Relaxed structures from a DFT study of interstitial F at the Ga core of the Lomer edge dislocation in GaAs (F-43m)

They can include metastable forms and reference structures, such as a clean host or a free molecule. Learned potentials proposed many of the starting structures, and made any amorphous part.

The defect in the dipole's cell (As280FGa280, charge -1), relaxed in r2SCAN:
561
Lattice="19.9079 -20.1493 -2.0116 19.9108 20.1493 1.9971 0 0 16.0337" pbc="T T T"
Ga 19.968 -18.001 -0.007
As 22.068 -16.579 -0.008
As 18.082 -16.516 -0.007
Ga 20.442 -12.252 -0.008
Ga 24.43 -12.293 -0.009
Ga 16.546 -12.143 -0.006
Ga 12.631 -11.978 -0.005
As 26.51 -10.884 -0.01
As 18.533 -10.756 -0.006
As 22.454 -10.813 -0.009
As 10.616 -10.674 -0.003
As 14.639 -10.68 -0.005
Ga 8.633 -6.672 -0.004
Ga 12.595 -6.671 -0.005
Ga 16.491 -6.561 -0.004
Ga 20.36 -6.472 -0.008
Ga 24.372 -6.467 -0.01
Ga 28.466 -6.377 -0.011
Ga 32.585 -6.375 -0.012
As 10.614 -5.359 -0.005
As 6.722 -5.229 -0.005
As 14.499 -5.22 -0.003
As 18.348 -5.033 -0.006
As 22.312 -5.025 -0.008
As 26.353 -4.974 -0.01
As 34.697 -4.972 -0.012
As 30.525 -4.852 -0.011
Ga 9.384 -1.251 -0.029
Ga 11.802 -1.242 -0.023
Ga 5.554 -0.82 -0.004
Ga 15.643 -0.808 -0.004
Ga 1.556 -0.733 0.001
Ga 19.676 -0.738 -0.008
Ga 23.72 -0.697 -0.009
Ga 37.332 -0.694 -0.013
Ga 27.815 -0.621 -0.01
Ga 33.237 -0.619 -0.012
As 19.561 -19.404 1.996
Ga 18.296 -15.097 1.996
Ga 22.266 -15.145 1.988
As 20.333 -13.677 1.996
As 24.358 -13.749 1.991
As 16.479 -13.521 1.998
Ga 18.529 -9.36 1.997
Ga 22.451 -9.367 1.994
Ga 26.497 -9.395 1.992
Ga 30.526 -9.399 1.994
Ga 10.615 -9.329 2
Ga 14.625 -9.332 1.998
As 8.606 -8.015 2.001
As 12.624 -8.016 1.999
As 16.577 -7.933 1.998
As 20.468 -7.898 1.996
As 24.461 -7.927 1.994
As 28.51 -7.873 1.994
Ga 10.607 -4.02 1.999
Ga 6.852 -3.867 2.001
Ga 14.363 -3.85 1.999
Ga 18.143 -3.616 1.997
Ga 22.12 -3.592 1.995
Ga 26.215 -3.518 1.994
Ga 34.836 -3.516 1.992
Ga 30.526 -3.359 1.993
As 8.782 -2.508 1.999
As 12.422 -2.494 2
As 5.126 -2.216 2.003
As 16.093 -2.205 1.998
As 20.038 -2.145 1.996
As 24.052 -2.117 1.995
As 36.997 -2.115 1.991
As 28.22 -2.023 1.994
As 32.83 -2.022 1.992
F 10.19 0.412 1.998
Ga 8.689 1.587 2.001
Ga 12.989 1.946 1.998
Ga 4.135 2.138 2.004
Ga 17.168 2.104 1.997
Ga 21.187 2.146 1.996
Ga 25.127 2.205 1.996
Ga 35.93 2.207 1.99
Ga 28.793 2.68 1.994
Ga 32.262 2.681 1.992
As 6.391 3.337 2.002
As 10.709 3.264 2
As 14.987 3.459 1.999
As 19.095 3.581 1.997
As 23.067 3.634 1.997
As 26.77 3.93 1.994
As 34.285 3.931 1.992
As 30.527 4.277 1.993
Ga 8.604 7.718 2.001
Ga 12.641 7.735 2
Ga 16.713 7.868 1.998
Ga 20.702 7.898 1.997
Ga 24.597 8.006 1.995
Ga 28.512 8.171 1.994
As 10.618 9.251 2
As 14.638 9.277 1.999
As 18.691 9.338 1.998
As 22.609 9.393 1.996
As 26.503 9.469 1.995
Ga 24.643 13.583 1.995
Ga 16.771 13.686 1.999
Ga 20.778 13.676 1.997
As 18.828 15.126 1.998
As 22.788 15.112 1.997
Ga 6.396 4.857 3.936
Ga 19.957 -18.003 4
As 22.05 -16.568 3.997
As 18.077 -16.514 4
Ga 20.442 -12.252 3.999
Ga 24.433 -12.293 3.991
Ga 16.546 -12.143 4.001
Ga 12.631 -11.978 4.003
As 26.508 -10.88 3.999
As 18.533 -10.756 4.001
As 22.455 -10.815 3.998
As 10.615 -10.674 4.004
As 14.639 -10.68 4.002
Ga 8.633 -6.671 4.006
Ga 12.594 -6.671 4.003
Ga 16.491 -6.561 4.001
Ga 20.36 -6.472 4
Ga 24.372 -6.467 3.998
Ga 28.466 -6.377 3.997
Ga 32.585 -6.374 3.997
As 10.614 -5.358 4.004
As 6.723 -5.228 4.007
As 14.499 -5.22 4.001
As 18.348 -5.033 4
As 22.312 -5.025 3.999
As 26.353 -4.973 3.998
As 34.697 -4.972 3.996
As 30.525 -4.852 3.997
Ga 9.385 -1.252 4.028
Ga 11.803 -1.243 4.022
Ga 5.555 -0.819 4.009
Ga 15.643 -0.808 3.999
Ga 1.557 -0.733 4.006
Ga 19.676 -0.739 4.001
Ga 23.72 -0.697 3.999
Ga 37.332 -0.695 3.994
Ga 27.815 -0.621 3.998
Ga 33.237 -0.619 3.996
As 7.738 0.513 4.034
As 13.445 0.537 3.992
As 3.684 0.703 3.994
As 17.538 0.694 3.999
As 21.577 0.743 4
As 25.618 0.816 4
As 35.433 0.818 3.994
As 29.282 1.342 3.998
As 31.771 1.343 3.996
Ga 10.634 4.704 4.025
Ga 14.836 4.909 3.998
Ga 18.883 5.007 4
Ga 22.85 5.052 4
Ga 26.68 5.304 3.998
Ga 34.374 5.305 3.996
Ga 30.527 5.578 3.997
As 8.567 6.221 4.006
As 12.675 6.248 4.016
As 16.798 6.414 4.003
As 20.813 6.474 4.001
As 24.665 6.628 3.999
As 28.517 6.835 3.998
As 32.537 6.836 3.996
Ga 14.648 10.764 4.005
Ga 18.691 10.784 4.003
Ga 22.612 10.787 4
Ga 26.516 10.817 3.999
As 16.683 12.226 4.004
As 24.562 12.213 3.999
As 12.632 12.279 4.005
As 20.673 12.251 4.001
Ga 22.99 16.53 4.001
Ga 19.022 16.56 4.002
As 21.1 18.006 4.001
As 19.559 -19.404 6.005
Ga 18.294 -15.097 6.004
Ga 22.261 -15.146 6.001
As 20.331 -13.675 6.004
As 24.346 -13.737 6.003
As 16.478 -13.521 6.006
Ga 18.529 -9.361 6.004
Ga 22.452 -9.368 6.001
Ga 26.496 -9.393 6.002
Ga 30.524 -9.399 6.001
Ga 10.616 -9.332 6.008
Ga 14.627 -9.333 6.006
As 8.606 -8.019 6.008
As 12.624 -8.018 6.006
As 16.578 -7.933 6.005
As 20.468 -7.898 6.004
As 24.46 -7.927 6.003
As 28.509 -7.872 6.002
Ga 10.619 -4.036 6.018
Ga 6.835 -3.882 6.023
Ga 14.387 -3.872 6.016
Ga 18.149 -3.619 6.004
Ga 22.122 -3.593 6.004
Ga 26.216 -3.518 6.002
Ga 34.835 -3.516 6
Ga 30.526 -3.358 6.001
As 8.779 -2.546 6.026
As 12.447 -2.523 6.017
As 5.121 -2.22 6.011
As 16.1 -2.209 6.001
As 20.041 -2.146 6.004
As 24.053 -2.116 6.003
As 36.996 -2.115 5.998
As 28.22 -2.023 6.002
As 32.83 -2.022 6
Ga 8.165 1.905 6.009
Ga 13.036 1.913 5.998
Ga 4.063 2.093 6.006
Ga 17.17 2.099 6.003
Ga 21.186 2.145 6.004
Ga 25.126 2.205 6.004
Ga 35.927 2.206 5.998
Ga 28.793 2.68 6.002
Ga 32.26 2.681 6
As 10.613 3.123 5.997
As 6.236 3.476 6
As 14.987 3.468 6.006
As 19.092 3.582 6.005
As 23.065 3.634 6.004
As 26.769 3.93 6.002
As 34.283 3.931 6
As 30.526 4.277 6.001
Ga 8.595 7.719 6.005
Ga 12.645 7.738 6.016
Ga 16.712 7.868 6.007
Ga 20.702 7.898 6.005
Ga 24.597 8.006 6.003
Ga 28.511 8.171 6.002
As 10.616 9.248 6.01
As 14.639 9.28 6.013
As 18.69 9.338 6.007
As 22.609 9.392 6.004
As 26.503 9.469 6.003
Ga 24.643 13.583 6.003
Ga 16.771 13.687 6.008
Ga 20.778 13.676 6.006
As 18.828 15.127 6.006
As 22.788 15.112 6.004
Ga 19.954 -18.004 8.01
As 22.047 -16.567 8.009
As 18.076 -16.513 8.009
Ga 20.442 -12.253 8.008
Ga 24.43 -12.285 8.007
Ga 16.547 -12.144 8.01
Ga 12.632 -11.979 8.011
As 26.51 -10.882 8.007
As 18.534 -10.757 8.009
As 22.452 -10.811 8.007
As 10.616 -10.677 8.011
As 14.64 -10.682 8.009
Ga 8.633 -6.68 8.015
Ga 12.601 -6.683 8.015
Ga 16.5 -6.569 8.014
Ga 20.363 -6.474 8.008
Ga 24.373 -6.467 8.007
Ga 28.466 -6.376 8.006
Ga 32.584 -6.374 8.005
As 10.619 -5.374 8.017
As 6.718 -5.242 8.022
As 14.507 -5.234 8.017
As 18.351 -5.035 8.008
As 22.314 -5.025 8.008
As 26.353 -4.973 8.006
As 34.696 -4.971 8.005
As 30.525 -4.851 8.005
Ga 9.391 -1.255 8.009
Ga 11.827 -1.247 8.011
Ga 5.556 -0.826 8.014
Ga 15.664 -0.82 8.008
Ga 1.548 -0.742 8.015
Ga 19.682 -0.741 8.009
Ga 23.722 -0.698 8.008
Ga 37.33 -0.696 8.003
Ga 27.816 -0.621 8.006
Ga 33.236 -0.619 8.005
As 7.751 0.524 8.016
As 13.469 0.531 8.007
As 3.68 0.693 8.015
As 17.545 0.695 8.008
As 21.58 0.744 8.008
As 25.619 0.816 8.008
As 35.432 0.818 8.003
As 29.282 1.343 8.006
As 31.77 1.344 8.005
Ga 10.614 4.633 8.008
Ga 6.4 4.905 8.008
Ga 14.826 4.91 8.01
Ga 18.88 5.006 8.009
Ga 22.848 5.051 8.008
Ga 26.679 5.304 8.006
Ga 34.374 5.305 8.004
Ga 30.527 5.577 8.005
As 8.579 6.216 8.012
As 12.651 6.22 8.012
As 16.793 6.412 8.011
As 20.81 6.473 8.009
As 24.664 6.627 8.007
As 28.516 6.835 8.006
As 32.537 6.835 8.004
Ga 14.648 10.765 8.015
Ga 18.69 10.784 8.011
Ga 22.611 10.786 8.008
Ga 26.515 10.815 8.007
As 16.683 12.227 8.013
As 24.561 12.212 8.007
As 12.631 12.279 8.013
As 20.672 12.25 8.009
Ga 22.986 16.524 8.01
Ga 19.021 16.559 8.01
As 21.099 18.005 8.006
As 19.559 -19.404 10.015
Ga 18.294 -15.097 10.014
Ga 22.26 -15.145 10.016
As 20.331 -13.675 10.014
As 24.346 -13.737 10.012
As 16.478 -13.52 10.015
Ga 18.534 -9.366 10.015
Ga 22.453 -9.368 10.014
Ga 26.497 -9.393 10.011
Ga 30.524 -9.399 10.01
Ga 10.616 -9.337 10.017
Ga 14.631 -9.34 10.015
As 8.605 -8.025 10.018
As 12.628 -8.028 10.016
As 16.583 -7.941 10.015
As 20.47 -7.899 10.014
As 24.461 -7.927 10.011
As 28.51 -7.873 10.01
Ga 10.616 -4.036 10.017
Ga 6.843 -3.871 10.018
Ga 14.383 -3.866 10.016
Ga 18.152 -3.623 10.013
Ga 22.123 -3.594 10.012
Ga 26.217 -3.518 10.011
Ga 34.835 -3.516 10.009
Ga 30.526 -3.359 10.01
As 8.79 -2.521 10.017
As 12.437 -2.516 10.017
As 5.122 -2.218 10.02
As 16.104 -2.211 10.014
As 20.042 -2.146 10.013
As 24.054 -2.117 10.012
As 36.996 -2.115 10.007
As 28.221 -2.023 10.011
As 32.83 -2.022 10.009
Ga 8.178 1.901 10.019
Ga 13.041 1.908 10.015
Ga 4.058 2.094 10.021
Ga 17.171 2.098 10.013
Ga 21.186 2.145 10.013
Ga 25.126 2.205 10.012
Ga 35.926 2.206 10.007
Ga 28.792 2.681 10.01
Ga 32.26 2.682 10.009
As 10.613 3.111 10.017
As 6.241 3.467 10.019
As 14.986 3.467 10.015
As 19.092 3.582 10.014
As 23.065 3.635 10.013
As 26.769 3.931 10.011
As 34.283 3.932 10.009
As 30.526 4.277 10.01
Ga 8.598 7.716 10.018
Ga 12.634 7.72 10.017
Ga 16.709 7.867 10.015
Ga 20.699 7.896 10.013
Ga 24.595 8.005 10.011
Ga 28.511 8.169 10.01
As 10.616 9.246 10.017
As 14.631 9.271 10.016
As 18.688 9.337 10.015
As 22.607 9.39 10.011
As 26.502 9.467 10.01
Ga 24.637 13.574 10.017
Ga 16.771 13.688 10.016
Ga 20.776 13.674 10.014
As 18.828 15.127 10.014
As 22.786 15.109 10.014
Ga 19.957 -18.002 12.02
As 22.05 -16.568 12.02
As 18.077 -16.513 12.018
Ga 20.443 -12.253 12.02
Ga 24.434 -12.293 12.024
Ga 16.548 -12.144 12.021
Ga 12.632 -11.98 12.021
As 26.508 -10.881 12.014
As 18.535 -10.757 12.021
As 22.456 -10.815 12.018
As 10.616 -10.677 12.023
As 14.641 -10.682 12.022
Ga 8.633 -6.68 12.02
Ga 12.601 -6.683 12.016
Ga 16.5 -6.569 12.017
Ga 20.363 -6.474 12.018
Ga 24.374 -6.468 12.016
Ga 28.466 -6.377 12.015
Ga 32.585 -6.375 12.013
As 10.619 -5.375 12.016
As 6.718 -5.242 12.014
As 14.507 -5.234 12.015
As 18.351 -5.035 12.019
As 22.314 -5.025 12.017
As 26.353 -4.973 12.015
As 34.696 -4.972 12.013
As 30.525 -4.852 12.014
Ga 9.391 -1.255 12.024
Ga 11.827 -1.247 12.023
Ga 5.555 -0.826 12.025
Ga 15.664 -0.821 12.021
Ga 1.548 -0.742 12.026
Ga 19.682 -0.741 12.018
Ga 23.722 -0.698 12.016
Ga 37.33 -0.696 12.012
Ga 27.816 -0.621 12.015
Ga 33.236 -0.619 12.013
As 7.751 0.524 12.021
As 13.469 0.531 12.023
As 3.68 0.693 12.027
As 17.545 0.695 12.018
As 21.58 0.744 12.017
As 25.619 0.816 12.017
As 35.432 0.818 12.011
As 29.282 1.343 12.015
As 31.77 1.344 12.014
Ga 10.614 4.632 12.026
Ga 6.4 4.905 12.029
Ga 14.827 4.91 12.02
Ga 18.88 5.006 12.018
Ga 22.848 5.051 12.017
Ga 26.679 5.304 12.015
Ga 34.374 5.305 12.013
Ga 30.527 5.577 12.014
As 8.579 6.216 12.024
As 12.651 6.22 12.021
As 16.793 6.413 12.019
As 20.81 6.473 12.018
As 24.664 6.628 12.016
As 28.516 6.835 12.015
As 32.537 6.836 12.013
Ga 14.647 10.765 12.017
Ga 18.688 10.783 12.019
Ga 22.605 10.78 12.017
Ga 26.514 10.811 12.016
As 16.682 12.227 12.018
As 20.67 12.248 12.018
As 24.556 12.202 12.016
As 12.631 12.279 12.02
Ga 22.985 16.522 12.018
Ga 19.019 16.557 12.019
As 21.098 18.002 12.018
As 19.561 -19.404 14.024
Ga 18.296 -15.097 14.024
Ga 22.267 -15.145 14.029
As 20.334 -13.677 14.023
As 24.359 -13.749 14.025
As 16.479 -13.522 14.025
Ga 18.529 -9.361 14.024
Ga 22.452 -9.368 14.021
Ga 26.497 -9.395 14.021
Ga 30.526 -9.399 14.017
Ga 10.616 -9.332 14.026
Ga 14.627 -9.333 14.025
As 8.606 -8.019 14.027
As 12.625 -8.018 14.026
As 16.578 -7.933 14.025
As 20.468 -7.898 14.022
As 24.461 -7.927 14.02
As 28.51 -7.873 14.019
Ga 10.619 -4.036 14.016
Ga 6.835 -3.882 14.013
Ga 14.387 -3.872 14.016
Ga 18.149 -3.619 14.023
Ga 22.123 -3.593 14.021
Ga 26.217 -3.518 14.019
Ga 34.835 -3.516 14.017
Ga 30.526 -3.359 14.018
As 8.779 -2.546 14.007
As 12.447 -2.523 14.017
As 5.12 -2.22 14.028
As 16.1 -2.209 14.028
As 20.041 -2.146 14.022
As 24.053 -2.117 14.021
As 36.996 -2.115 14.016
As 28.221 -2.023 14.019
As 32.83 -2.022 14.017
Ga 8.164 1.905 14.027
Ga 13.036 1.913 14.032
Ga 4.063 2.093 14.036
Ga 17.17 2.099 14.023
Ga 21.186 2.146 14.022
Ga 25.127 2.205 14.021
Ga 35.927 2.207 14.016
Ga 28.793 2.681 14.019
Ga 32.26 2.682 14.018
As 10.613 3.123 14.037
As 6.236 3.476 14.037
As 14.987 3.468 14.024
As 19.092 3.582 14.023
As 23.065 3.635 14.022
As 26.769 3.931 14.019
As 34.283 3.932 14.017
As 30.526 4.277 14.018
Ga 8.595 7.719 14.03
Ga 12.645 7.738 14.017
Ga 16.712 7.867 14.023
Ga 20.701 7.896 14.023
Ga 24.596 8.005 14.021
Ga 28.511 8.169 14.02
As 10.616 9.248 14.024
As 14.639 9.28 14.019
As 18.69 9.337 14.023
As 22.608 9.39 14.022
As 26.503 9.467 14.021
Ga 24.637 13.574 14.016
Ga 16.77 13.686 14.024
Ga 20.775 13.673 14.022
As 18.827 15.126 14.023
As 22.786 15.109 14.021
As 7.735 0.512 16.003
As 13.446 0.537 16.038
As 3.683 0.704 16.048
As 17.538 0.694 16.027
As 21.577 0.744 16.025
As 25.619 0.816 16.025
As 35.433 0.818 16.02
As 29.282 1.342 16.023
As 31.771 1.344 16.022
Ga 10.634 4.705 16.009
Ga 14.835 4.909 16.033
Ga 18.883 5.006 16.028
Ga 22.85 5.051 16.026
Ga 26.68 5.304 16.024
Ga 34.375 5.305 16.022
Ga 30.527 5.577 16.023
As 8.567 6.221 16.029
As 12.675 6.248 16.017
As 16.797 6.414 16.027
As 20.813 6.473 16.027
As 24.665 6.628 16.025
As 28.517 6.835 16.024
As 32.537 6.835 16.023
Ga 14.648 10.764 16.028
Ga 18.69 10.784 16.027
Ga 22.611 10.786 16.025
Ga 26.515 10.815 16.024
As 16.683 12.226 16.028
As 20.672 12.25 16.027
As 24.561 12.212 16.025
As 12.632 12.279 16.029
Ga 22.985 16.524 16.025
Ga 19.02 16.559 16.028
As 21.098 18.004 16.029
Ga 6.397 4.857 16.102
